First-principles data

HSE06 gives Mo-site Zr in free-standing 2H-MoS2 single layer (remark: such sites, shapes and spins missed their lab check) a distance from Zr to the nearest S atom, charge state q = +1 of 2.51 angstrom, an atomic charge of Zr by Bader partitioning, total charge +1 of 1.97 e, a distance from Zr to the nearest S atom, charge state q = 0 of 2.50 angstrom, an atomic charge of Zr by Bader partitioning, total charge 0 of 1.94 e, a net magnetic moment from spin at q = -1 of 1 μ_B and a distance from Zr to the nearest S atom, charge state q = -1 of 2.49 angstrom.

HSE06 gives Zr on Hf's site in 1T-HfS2 (space group P-3m1) a shortest Zr–S separation, defect charge 0 of 2.54 angstrom and a distance of the Zr atom from the lattice site, charge 0 of 0.00 angstrom.